Ag₂Br₆CeTl (R3); r²SCAN+U shifted to the HSE06 gap; RI (long-wavelength limit): 1.94; electronic contribution to the dielectric constant: 3.76; optical constant n at 589 nm: 1.99; double refraction at long wavelengths: 0.009; Δn(589 nm): 0.011; constringence: 26
K₂O₄PuSr (P2/m); r²SCAN shifted to the HSE06 gap; RI (long-wavelength limit): 1.81; electronic contribution to the dielectric constant: 3.29; optical constant n at 589 nm: 1.85; double refraction at long wavelengths: 0.137; Δn(589 nm): 0.153; constringence: 34
Ca₂MnTe₃ (Cmcm); r²SCAN+rVV10 shifted to the HSE06 gap; RI (long-wavelength limit): 2.58; electronic contribution to the dielectric constant: 6.67; optical constant n at 589 nm: 2.85; double refraction at long wavelengths: 0.030; Δn(589 nm): 0.022; photon energy hν at the 1 per micron onset of direct absorption: 2.69 eV
Cu₂MgSnTe₄ (Pmn2₁); r²SCAN+rVV10 shifted to the HSE06 gap; RI (long-wavelength limit): 3.11; electronic contribution to the dielectric constant: 9.68; optical constant n at 589 nm: 3.41; double refraction at long wavelengths: 0.213; Δn(589 nm): 0.224; photon energy hν at the 1 per micron onset of direct absorption: 1.09 eV
Rb2PdWS4 (Fddd); r²SCAN+rVV10 shifted to the HSE06 gap; RI (long-wavelength limit): 2.44; electronic contribution to the dielectric constant: 5.97; optical constant n at 589 nm: 2.97; double refraction at long wavelengths: 0.391; Δn(589 nm): 0.361; photon energy hν at the 1 per micron onset of direct absorption: 2.00 eV
K3YF6 (P21/c); r²SCAN shifted to the HSE06 gap; RI (long-wavelength limit): 1.40; electronic contribution to the dielectric constant: 1.95; optical constant n at 589 nm: 1.40; double refraction at long wavelengths: 0.005; Δn(589 nm): 0.005; constringence: 99
K2Sr2NpO6 (C2/m); r²SCAN shifted to the HSE06 gap; RI (long-wavelength limit): 1.74; electronic contribution to the dielectric constant: 3.04; optical constant n at 589 nm: 1.77; double refraction at long wavelengths: 0.086; Δn(589 nm): 0.093; constringence: 37
K₂S₃V (P-1); r²SCAN+rVV10 shifted to the HSE06 gap; RI (long-wavelength limit): 2.15; electronic contribution to the dielectric constant: 4.62; optical constant n at 589 nm: 2.39; double refraction at long wavelengths: 0.315; Δn(589 nm): 0.551; photon energy hν at the 1 per micron onset of direct absorption: 2.17 eV
C₁₂H₁₁ClN₄O₂Pd (C2/m); r²SCAN+rVV10 shifted to the HSE06 gap; RI (long-wavelength limit): 2.00; electronic contribution to the dielectric constant: 4.01; optical constant n at 589 nm: 2.17; double refraction at long wavelengths: 0.554; Δn(589 nm): 0.531; photon energy hν at the 1 per micron onset of direct absorption: 2.39 eV
ISrTeTl (R3m); r²SCAN+rVV10 shifted to the HSE06 gap; RI (long-wavelength limit): 2.37; electronic contribution to the dielectric constant: 5.61; optical constant n at 589 nm: 2.56; double refraction at long wavelengths: 0.017; Δn(589 nm): 0.014; constringence: 9.1
LaAgTe2 (P-421m); r²SCAN+rVV10 shifted to the HSE06 gap; RI (long-wavelength limit): 2.92; electronic contribution to the dielectric constant: 8.52; optical constant n at 589 nm: 3.48; double refraction at long wavelengths: 0.100; Δn(589 nm): 0.072; photon energy hν at the 1 per micron onset of direct absorption: 1.99 eV
CeRb₃Te₆Y₂ (C2/m); r²SCAN+rVV10 shifted to the HSE06 gap; RI (long-wavelength limit): 2.24; electronic contribution to the dielectric constant: 5.04; optical constant n at 589 nm: 2.36; double refraction at long wavelengths: 0.109; Δn(589 nm): 0.144; photon energy hν at the 1 per micron onset of direct absorption: 3.59 eV
Ba₂InScSe₅ (Cmc2₁); r²SCAN+rVV10 shifted to the HSE06 gap; RI (long-wavelength limit): 2.53; electronic contribution to the dielectric constant: 6.38; optical constant n at 589 nm: 2.78; double refraction at long wavelengths: 0.064; Δn(589 nm): 0.097; photon energy hν at the 1 per micron onset of direct absorption: 2.29 eV
K2Re3Se6 (C2/c); r²SCAN shifted to the HSE06 gap; RI (long-wavelength limit): 2.87; electronic contribution to the dielectric constant: 8.22; optical constant n at 589 nm: 3.26; double refraction at long wavelengths: 0.085; Δn(589 nm): 0.135; photon energy hν at the 1 per micron onset of direct absorption: 2.26 eV
AsCsS₄Sr (P2₁/m); r²SCAN+rVV10 shifted to the HSE06 gap; RI (long-wavelength limit): 2.07; electronic contribution to the dielectric constant: 4.27; optical constant n at 589 nm: 2.14; double refraction at long wavelengths: 0.057; Δn(589 nm): 0.071; constringence: 18
ordered Rb₁.₅Na₀.₅OsO₄ (P-3m1); r²SCAN shifted to the HSE06 gap; RI (long-wavelength limit): 1.85; electronic contribution to the dielectric constant: 3.42; optical constant n at 589 nm: 1.94; double refraction at long wavelengths: 0.068; Δn(589 nm): 0.067; photon energy hν at the 1 per micron onset of direct absorption: 2.53 eV
F₅ORb₂TlZr (I4mm); r²SCAN shifted to the HSE06 gap; RI (long-wavelength limit): 1.62; electronic contribution to the dielectric constant: 2.61; optical constant n at 589 nm: 1.64; double refraction at long wavelengths: 0.105; Δn(589 nm): 0.116; constringence: 37
C₂₄H₄₄Cu₂O₁₀ (P-1); r²SCAN+rVV10 shifted to the HSE06 gap; RI (long-wavelength limit): 1.53; electronic contribution to the dielectric constant: 2.34; optical constant n at 589 nm: 1.54; double refraction at long wavelengths: 0.029; Δn(589 nm): 0.028; constringence: 51
Ba₂H₆Os (Fm-3m); r²SCAN shifted to the HSE06 gap; RI (long-wavelength limit): 2.07; electronic contribution to the dielectric constant: 4.27; optical constant n at 589 nm: 2.13; constringence: 21; photon energy hν at the 1 per micron onset of direct absorption: 3.46 eV; theoretical blueshift of the absorption onset from the bandgap: 0.36 eV
Be₂K₂O₉Si₃ (P2₁/c); r²SCAN shifted to the HSE06 gap; RI (long-wavelength limit): 1.54; electronic contribution to the dielectric constant: 2.38; optical constant n at 589 nm: 1.55; double refraction at long wavelengths: 0.011; Δn(589 nm): 0.011; constringence: 84
C₁₆H₁₂ClNOS (P-1); r²SCAN+rVV10 shifted to the HSE06 gap; RI (long-wavelength limit): 1.82; electronic contribution to the dielectric constant: 3.33; optical constant n at 589 nm: 1.88; double refraction at long wavelengths: 0.340; Δn(589 nm): 0.387; constringence: 20
ClCu₄NaO₉P₂ (P2₁/c); r²SCAN shifted to the HSE06 gap; RI (long-wavelength limit): 1.83; electronic contribution to the dielectric constant: 3.33; optical constant n at 589 nm: 1.88; double refraction at long wavelengths: 0.046; Δn(589 nm): 0.056; constringence: 18
CrFe₂Se₄ (Cm); r²SCAN shifted to the HSE06 gap; RI (long-wavelength limit): 4.37; electronic contribution to the dielectric constant: 19.1; optical constant n at 589 nm: 3.78; double refraction at long wavelengths: 0.448; Δn(589 nm): 0.227; photon energy hν at the 1 per micron onset of direct absorption: 0.90 eV
AlBi₂Cs₂Li (Ibam); r²SCAN shifted to the HSE06 gap + SOC; RI (long-wavelength limit): 3.06; electronic contribution to the dielectric constant: 9.34; optical constant n at 589 nm: 3.50; double refraction at long wavelengths: 0.364; Δn(589 nm): 0.502; photon energy hν at the 1 per micron onset of direct absorption: 1.10 eV
S₈TaTl₆V (P-43m); r²SCAN+rVV10 shifted to the HSE06 gap; RI (long-wavelength limit): 2.67; electronic contribution to the dielectric constant: 7.11; optical constant n at 589 nm: 2.92; constringence: 7.1; photon energy hν at the 1 per micron onset of direct absorption: 2.77 eV; theoretical blueshift of the absorption onset from the bandgap: 0.00 eV
BBaBe₂F₃O₃ (P6₃); r²SCAN shifted to the HSE06 gap; RI (long-wavelength limit): 1.53; electronic contribution to the dielectric constant: 2.35; optical constant n at 589 nm: 1.54; double refraction at long wavelengths: 0.049; Δn(589 nm): 0.050; constringence: 95
modified spinel magnesium orthosilicate; r²SCAN shifted to the HSE06 gap; RI (long-wavelength limit): 1.66; electronic contribution to the dielectric constant: 2.75; optical constant n at 589 nm: 1.67; double refraction at long wavelengths: 0.009; Δn(589 nm): 0.010; constringence: 80; vs experiment: refractive index 1.702 (beta, mean index of birefringent phase); Mg2SiO4 (forsterite, Pnma): size of the birefringence 0.035 (at 589 nm)
FeO₆TaZn₂ (P2₁/m); r²SCAN+U shifted to the HSE06 gap; RI (long-wavelength limit): 2.22; electronic contribution to the dielectric constant: 4.93; optical constant n at 589 nm: 2.30; double refraction at long wavelengths: 0.055; Δn(589 nm): 0.062; constringence: 20
Br₂F₈Ni (P-1); r²SCAN+rVV10 shifted to the HSE06 gap; RI (long-wavelength limit): 1.70; electronic contribution to the dielectric constant: 2.89; optical constant n at 589 nm: 1.73; double refraction at long wavelengths: 0.446; Δn(589 nm): 0.482; constringence: 31
strontium arsenate (Sr₃(AsO₄)₂) (R-3m); r²SCAN shifted to the HSE06 gap; RI (long-wavelength limit): 1.76; electronic contribution to the dielectric constant: 3.10; optical constant n at 589 nm: 1.78; double refraction at long wavelengths: 0.010; Δn(589 nm): 0.010; constringence: 58
H₈P₄Si (P2₁/c); r²SCAN+rVV10 shifted to the HSE06 gap; RI (long-wavelength limit): 1.98; electronic contribution to the dielectric constant: 3.94; optical constant n at 589 nm: 2.05; double refraction at long wavelengths: 0.045; Δn(589 nm): 0.056; constringence: 21
α-AgF2 (Pbca); r²SCAN shifted to the HSE06 gap; RI (long-wavelength limit): 2.15; electronic contribution to the dielectric constant: 4.63; optical constant n at 589 nm: 2.52; double refraction at long wavelengths: 0.694; Δn(589 nm): 1.102; photon energy hν at the 1 per micron onset of direct absorption: 2.68 eV